We ran r2SCAN0 on Zn2BeTe3 in P3m1 and found that its volume is 26 Å³/atom. We ran r2SCAN+D3(BJ) on ordered CaGa0.5Al0.5 in R3m and found that its bulk modulus is 31 GPa. When InAgAuPd in I-4m2 is calculated with PET-OMat-S (machine-learned potential), the lowest optical phonon at the zone centre (negative if imaginary) is 75.51 cm⁻¹. When Ga2AlNAs2 in Imm2 is calculated with r2SCAN (remark: without LO-TO splitting), the top optical phonon is 475 cm-1. When copper germanide in I4/mmm is calculated with HSE06, the density of states within about 0.2 eV of the Fermi level is 0.203 states/eV per atom and the mean Fermi velocity is 9.977 10⁵ m/s. We ran r2SCAN on AlPtNb in F-43m (remark: doubtful) and found that its hole mass (harmonic mean over directions) is 0.153 m_e. We ran r2SCAN on Ba3V2O8 in R-3m (-1.5% biaxial strain in the (0001) plane, other dimensions held) and found that its mean distance to the nearest neighbour is 1.924 Å, its shortest distance from O to its first shell of neighbours is 1.698 Å and its longest distance from O to its first shell of neighbours is 1.709 Å. When BiTlO4 in Cmmm is calculated with vdW-DF-cx (remark: doubtful: a reported test of magnetic order or of stability may not show what is said of it), the highest zone-centre vibration of the computed cell is 576.7 cm⁻¹.